Simulation summary

With harmonic transition-state theory on optB88-vdW//rev-vdW-DF2, we obtain for splitting of chemisorbed SiHF2 into adsorbed SiHF and a fluorine adatom on Si-terminated NbSi2(10-12) (remark: the same calculation in rev-vdW-DF2 missed its lab check on barriers; the surface itself rearranges) a log10 of the backward rate constant in s⁻¹ (300 °C, per site at unit coverages) of 8.2.
Calculations on SiH3SiH(ads) → SiH3(ads) + SiH(ads) on Si-terminated t-MoSi2(112) with harmonic transition-state theory on rev-vdW-DF2 (remark: this method missed its lab check on barriers; the surface itself rearranges) yield a log10 of the backward rate constant in s⁻¹ (300 °C, per site at unit coverages) of 3.9.
With harmonic transition-state theory on RPBE//rev-vdW-DF2, we obtain for CH3CH2CH2CH3* dissociation to CH3CH2CH2CH2* + H* at the (110) surface of tungsten a log10 of the backward rate constant in s⁻¹ (300 °C, per site at unit coverages) of 1.5 and a log10 of the reaction probability per collision from the gas (300 °C) of -13.3.
With harmonic transition-state theory on optB88-vdW//rev-vdW-DF2, we obtain for the process Mo(NH2)I(a) → Mo(HI)(NH)(a) on a β-Mo2N(001) slab terminated by Mo/N (remark: the same calculation in rev-vdW-DF2 missed its lab check on barriers; a lower path, on which other bonds change too, may exist; the barrier may be too low, as DFT didn't follow the whole path) a log10 of the backward rate constant in s⁻¹ (300 °C) of 5.2.
Calculations on the dissociation step *RhH(CO)4 → *RhH(CO)3 + *CO on the (111) facet of Rh with harmonic transition-state theory on r²SCAN+rVV10//rev-vdW-DF2 (remark: the same calculation in rev-vdW-DF2 missed its lab check on barriers; the barrier may be far too high, as the path may not begin at the reactant's lowest pose; it probably has a faster way to split; the slab's lower magnetic state isn't used) yield a log10 of the backward rate constant in s⁻¹ (300 °C, per site at unit coverages) of 0.6 and a log10 of the reaction probability per collision from the gas (300 °C) of 0.0.
Calculations on dissociation of adsorbed CHOH into HCO* and H* on Si-terminated t-WSi2(112) (tetragonal) with harmonic transition-state theory on rev-vdW-DF2 (remark: this method missed its lab check on barriers) yield a log10 of the backward rate constant in s⁻¹ (300 °C, per site at unit coverages) of 1.6.
With harmonic transition-state theory on RPBE//rev-vdW-DF2, we obtain for the reaction Al(CH3CH(CH2)CH3)2(dmap)* → Al(CH3CH(CH2)CH3)2* + dmap* on Al/Ni-terminated NiAl(110) (dmap: 1-dimethylamino-2-propoxide) (remark: only an estimate, as no saddle converged) a log10 of the backward rate constant in s⁻¹ (300 °C, per site at unit coverages) of 8.2 and a log10 of the reaction probability per collision from the gas (300 °C) of -16.1.
Calculations on RuCl2(CO)2* dissociation into RuCl2(CO)* and CO* on O-precovered Ru(0001) (9.8 O/nm²) (in-plane cell area 1.02 nm²) with harmonic transition-state theory on RPBE//rev-vdW-DF2 (remark: the layer rearranges into a higher form than its reference, and a lower one may exist; the barrier may be too high, as the path starts above the reactants' lowest state) yield a log10 of the backward rate constant in s⁻¹ (300 °C, per site at unit coverages) of 4.0.
Calculations on the reaction Co(iPr-amd)2* → Co(CH3CH(CH2)NC(CH3)NCH(CH3)CH3)(iPr-amd)* + H* on Al/Co-terminated CoAl(110) (iPr-amd: N,N'-diisopropylacetamidinate) with harmonic transition-state theory on r²SCAN+rVV10//rev-vdW-DF2 (remark: the same calculation in rev-vdW-DF2 missed its lab check on barriers; the energy of spin polarization is rev-vdW-DF2's; may be off by tenths of an eV, from the treatment of spin; may be bound too weakly, as this method favours another spin; may be too high, as its change with spin is borrowed; the slab's lower magnetic state isn't used) yield a log10 of the backward rate constant in s⁻¹ (300 °C, per site at unit coverages) of -0.6.
With harmonic transition-state theory on RPBE//rev-vdW-DF2, we obtain for the decomposition of surface-bound CH to surface-bound carbon and hydrogen atoms on cobalt/silicon-terminated CoSi(100) (remark: the surface itself rearranges) a log10 of the backward rate constant in s⁻¹ (300 °C, per site at unit coverages) of 8.1.
With harmonic transition-state theory on optB88-vdW//rev-vdW-DF2, we obtain for the elementary step Al(CH3)3I(ads) + Cu(ads) → Al(CH3)2I(ads) + Cu(CH3)(ads) on θ-CuAl2(001) with Al termination (remark: the same calculation in rev-vdW-DF2 missed its lab check on barriers; only an estimate, as no saddle converged) a log10 of the backward rate constant in s⁻¹ (300 °C, per site at unit coverages) of 1.0.
Calculations on the Ru(C2H5)Cl3* + H* -> RuCl3* + C2H6* step on the Al-terminated RuAl(100) slab with harmonic transition-state theory on RPBE//rev-vdW-DF2 (remark: a bond is so stretched that an adsorbate may be little more than its pieces) yield a log10 of the backward rate constant in s⁻¹ (300 °C, per site at unit coverages) of 5.9.
Calculations on CH2C(a) → CH2(a) + C(a), TaSi2(10-12), Si termination with harmonic transition-state theory on optB88-vdW//rev-vdW-DF2 (remark: the same calculation in rev-vdW-DF2 missed its lab check on barriers; the surface itself rearranges) yield a log10 of the backward rate constant in s⁻¹ (300 °C, per site at unit coverages) of 7.6.
Calculations on SiICH2CHCH2* → SiCH2CHCH2* + I* on Ni/Si-terminated NiSi(111) with harmonic transition-state theory on rev-vdW-DF2 (remark: this method missed its lab check on barriers; a pose that displaces a surface atom is lower; the saddle has no imaginary mode on a rigid slab; the surface itself rearranges) yield a log10 of the backward rate constant in s⁻¹ (300 °C, per site at unit coverages) of 10.6.
Calculations on the reaction Zn(C2H5)2F* → Zn(C2H5)F* + C2H5* on Ir(111) with harmonic transition-state theory on r²SCAN+rVV10//rev-vdW-DF2 (remark: the same calculation in rev-vdW-DF2 missed its lab check on barriers; no saddle, as the path falls straight to the products; a reactant or product has no intact minimum) yield a log10 of the backward rate constant in s⁻¹ (300 °C, per site at unit coverages) of -1.4.
Calculations on the reaction SiI3CH3* → SiI2CH3* + I* on Mo(110) with harmonic transition-state theory on rev-vdW-DF2 (remark: this method missed its lab check on barriers; it probably has a faster way to split; no saddle, as the path falls straight to the products; a reactant or product has no intact minimum; further bonds break past the saddle) yield a log10 of the backward rate constant in s⁻¹ (300 °C, per site at unit coverages) of -8.7.
With harmonic transition-state theory on optB88-vdW//rev-vdW-DF2, we obtain for the reaction Cl2* → 2 Cl* on Si-terminated C49-TiSi2(021) (axes a < c < b) (remark: the same calculation in rev-vdW-DF2 missed its lab check on barriers; no saddle, as the path falls straight to the products; a reactant or product has no intact minimum) a log10 of the backward rate constant in s⁻¹ (300 °C, per site at unit coverages) of -20.0.
With harmonic transition-state theory on r²SCAN+rVV10//rev-vdW-DF2, we obtain for the reaction Ti(CH3NCH2)(N(CH3)2)* → Ti(N(CH3)2)* + CH3NCH2* on Al-terminated Al3Ti(110) (remark: the same calculation in rev-vdW-DF2 missed its lab check on barriers; the program warned about an electronic state) a log10 of the backward rate constant in s⁻¹ (300 °C, per site at unit coverages) of 9.2.
Calculations on the TaCl5* + H* -> TaCl4* + HCl* step on the Al-terminated Al3Ta(110) slab with harmonic transition-state theory on r²SCAN+rVV10//rev-vdW-DF2 (remark: the same calculation in rev-vdW-DF2 missed its lab check on barriers; the program warned about an electronic state; only an estimate, as no saddle converged) yield a log10 of the backward rate constant in s⁻¹ (300 °C, per site at unit coverages) of 5.2.
Calculations on Co(CH2CHCH2)(CO)3(ads) → Co(CO)3(ads) + CH2CHCH2(ads) on CoSi2(111) with Si termination with harmonic transition-state theory on optB88-vdW//rev-vdW-DF2 (remark: the same calculation in rev-vdW-DF2 missed its lab check on barriers; DFT didn't follow the whole path) yield a log10 of the backward rate constant in s⁻¹ (300 °C, per site at unit coverages) of -6.6 and a log10 of the reaction probability per collision from the gas (300 °C) of -6.4.
Calculations on the *Al(CH3CH(CH2)CH3)2 + *ScI3 → *Al(CH3CH(CH2)CH3)2I + *ScI2 step over the Al–Sc-terminated Al3Sc (111) facet with harmonic transition-state theory on rev-vdW-DF2 (remark: this method missed its lab check on barriers; an adsorbate has partly split; close to its periodic image, so may depend on the cell's size) yield a log10 of the backward rate constant in s⁻¹ (300 °C, per site at unit coverages) of 7.9.
Calculations on the reaction Ir(acac)(CO)2* → Ir(CH3C(O)CHC(CH2)O)(CO)2* + H* on Si-terminated IrSi(011) (axes b < a < c) (acac: acetylacetonate) with harmonic transition-state theory on r²SCAN+rVV10//rev-vdW-DF2 (remark: the same calculation in rev-vdW-DF2 missed its lab check on barriers; a bond is so stretched that an adsorbate may be little more than its pieces) yield a log10 of the backward rate constant in s⁻¹ (300 °C, per site at unit coverages) of 4.7.
Calculations on the reaction Ni(CO)3* → Ni(CO)2* + CO* on Ni(111) with harmonic transition-state theory on optB88-vdW//rev-vdW-DF2 (remark: the same calculation in rev-vdW-DF2 missed its lab check on barriers; no saddle was found on the path; a reactant or product has no intact minimum) yield a log10 of the backward rate constant in s⁻¹ (300 °C, per site at unit coverages) of 12.2.
Calculations on the surface reaction Al(CH3)3Cl* + TiCl3* → Al(CH3)2Cl* + Ti(CH3)Cl3* on the Al-terminated γ-TiAl(110) surface with harmonic transition-state theory on r²SCAN+rVV10//rev-vdW-DF2 (remark: the same calculation in rev-vdW-DF2 missed its lab check on barriers; the saddle is only one stage's, and another may be higher; DFT didn't follow the whole path; the slab's lower magnetic state isn't used) yield a log10 of the backward rate constant in s⁻¹ (300 °C, per site at unit coverages) of 4.2.
Calculations on the reaction SiFI2* → SiFI* + I* on Si-terminated MnP-type RhSi(011) (axes b < a < c) with harmonic transition-state theory on r²SCAN+rVV10//rev-vdW-DF2 (remark: the same calculation in rev-vdW-DF2 missed its lab check on barriers; no saddle was found on the path) yield a log10 of the backward rate constant in s⁻¹ (300 °C, per site at unit coverages) of 8.3.
Calculations on SiCl3I* dissociation to SiCl2I* + Cl* over the Ru/Si-terminated CsCl-type RuSi(110) slab with harmonic transition-state theory on RPBE//rev-vdW-DF2 (remark: only an estimate, as no saddle converged) yield a log10 of the backward rate constant in s⁻¹ (300 °C, per site at unit coverages) of 0.2 and a log10 of the reaction probability per collision from the gas (300 °C) of -11.9.
Calculations on decomposition of adsorbed RhH(PF3)4 to adsorbed RhH(PF3)3 and adsorbed PF3 on Al/Rh-terminated RhAl(110) with harmonic transition-state theory on RPBE//rev-vdW-DF2 yield a log10 of the backward rate constant in s⁻¹ (300 °C, per site at unit coverages) of -15.4 and a log10 of the reaction probability per collision from the gas (300 °C) of -18.3.
With harmonic transition-state theory on r²SCAN+rVV10//rev-vdW-DF2, we obtain for AlClI3* → AlClI2* + I* on Al/Ir-terminated IrAl(110) (remark: the same calculation in rev-vdW-DF2 missed its lab check on barriers; the saddle has no imaginary mode on a rigid slab; further bonds break past the saddle) a log10 of the backward rate constant in s⁻¹ (300 °C, per site at unit coverages) of 6.8.
With harmonic transition-state theory on RPBE//rev-vdW-DF2, we obtain for the reaction Ti(N(CH3)2)* → Ti(CH3NCH2)* + H* on Si/Ti-terminated Ti5Si3(0001) (remark: its magnetic state may differ from rev-vdW-DF2's; the program warned about an electronic state) a log10 of the backward rate constant in s⁻¹ (300 °C, per site at unit coverages) of 0.0.
Calculations on the reaction SiHCl3* → SiHCl2* + Cl* on Cu(111) with harmonic transition-state theory on RPBE//rev-vdW-DF2 yield a log10 of the backward rate constant in s⁻¹ (300 °C, per site at unit coverages) of 1.4 and a log10 of the reaction probability per collision from the gas (300 °C) of -16.6.
Calculations on the elementary step *CH2C(O)CHC(CH2)O → *CH2CCHC(CH2)O + *O over Sc/Si-terminated ScSi(010) (lattice parameters ordered c < a < b) with harmonic transition-state theory on optB88-vdW//rev-vdW-DF2 (remark: the same calculation in rev-vdW-DF2 missed its lab check on barriers; the program warned about an electronic state) yield a log10 of the backward rate constant in s⁻¹ (300 °C, per site at unit coverages) of -1.7.